Calculated properties

r2SCAN+D3(BJ) run on In2Ga6Te3Se5 (P3m1), at 0.5 GPa finished: change in volume = -1.865 %
DFT-PBE run on PbCdSeTe (R3m), under 6 GPa pressure finished: change in volume = -9.501 %
PBE+D3(BJ) run on MoReSe4 (P-6m2), under 3 GPa pressure finished: change in volume = -4.644 %
DFT-PBE run on ordered Ta0.4Nb0.6N (R-3m), under 10 GPa pressure finished: change in volume = -2.950 %
DFT-PBEsol run on Fe6GaSn (P4/mmm), under 10 GPa pressure finished: change in volume = -4.559 %
DFT-PBEsol run on AgLiCuS2 (I-4m2), under 2 GPa pressure finished: change in volume = -2.835 %
DFT-PBEsol run on Hf4ZrN5 (R-3m), at 9 GPa finished: change in volume = -2.908 %
DFT-PBE run on GeSi5C6 (P3m1), at 2 GPa finished: change in volume = -0.950 %
DFT-PBEsol run on InCu3O2 (R-3m), under 5 GPa pressure finished: change in volume = -6.997 %
DFT-PBEsol run on CrTeO6 (P4mm), at 10 GPa finished: change in volume = -5.612 %
DFT-PBE run on Zn6SSe3Te2 (P3m1), under 3 GPa pressure finished: change in volume = -4.919 %
DFT-PBE run on PbSnSbBi (R3m), under 1 GPa pressure finished: change in volume = -2.773 %
DFT-PBEsol run on PdCoGaAl (P4mm), under 8 GPa pressure finished: change in volume = -3.957 %
rev-vdW-DF2 run on SnZnS2 (P-6m2), at 0.5 GPa finished: change in volume = -2.644 %
DFT-PBE run on PbSnPBi (R3m), under 4 GPa pressure finished: change in volume = -12.97 %
DFT-PBEsol run on ZnSnN2 (zinc tin nitride) (R3m), under 3 GPa pressure finished: change in volume = -2.004 %